Simulation summary

LiMg2AlTeSe3 (P-3m1) was studied in hybrid DFT (HSE06), where its calculated electronic band gap equals 2.75 eV.
CsUO3 (Pm-3m) was studied in DFT (r2SCAN), where its net spin moment equals 0.00 μB/atom.
Within DFT (PBEsol), the (10-17) face of TiNbN2 (R-3m) is found to have a surface energy γ of 1.98 J m-2.
Sr4GeSi3O8(OH)8 (P2) was studied in first-order quasi-harmonic phonons in HSE06 (with r²SCAN's k-mesh correction), where its vibrationally corrected HSE06 volume V at T = 300 K equals 11.20 Å³ per atom and its proportion of the positive thermal expansion contribution cancelled by negative-Grüneisen phonons at 300 K in HSE06 equals 0.00 %.
Within DFT (r2SCAN), the (31-3) face of Zr2GeO6 (C2/c) is found to have a surface energy γ of 1.31 J m-2.
Within DFT (r2SCAN), Sc3Hf2Sn3 (Pnma) is found to have a V/N of 23.1 Å³ per atom.
Cs5Mo4SbO16 (P-1) was studied in DFT (r2SCAN), where its net spin moment equals 0.00 μB/atom.
Within DFT (r2SCAN), Mg9PtAu8Sn9 (I-4m2) is found to have a bulk modulus K of 81 GPa.
Within DFT (r2SCAN), TiInB (P-3m1) is found to have a volumetric mass density of 6.43 g/cm^3, an E_compound − E_competing phases of 45 meV atom⁻¹, a cohesive energy of 5.07 eV per atom and a N(E_F) of 0.30 per eV per atom.
Within DFT (r2SCAN), TiGe (Fm-3m) is found to have a net spin moment of 0.00 μB/atom.
ScAs5O14 (P21) was studied in hybrid DFT (HSE06), where its calculated electronic band gap equals 3.99 eV.
Within DFT (PBEsol), Li18BeZn5P3 (P31m) is found to have a bulk modulus K of 42 GPa.
Within DFT (r2SCAN), TaSbO4 (Cc) is found to have a bulk modulus K of 101 GPa.
GdAg18Rh5F36 (P-1) was studied in DFT (r2SCAN), where its V/N equals 14.0 Å³ per atom.
Within G0W0 from r²SCAN (with r²SCAN's spin-orbit coupling added), AgAu2Sc2InO6 (C2/m) is found to have a calculated min. direct gap (G0W0, incl. SOC) of 3.68 eV and a calculated offset of the smallest direct gap above the band gap in G0W0 with SOC of 0.83 eV.
Within DFT (r2SCAN), Li5Ag4AuSc6In4O20 (C2/m) is found to have a V/N of 12.3 Å³ per atom.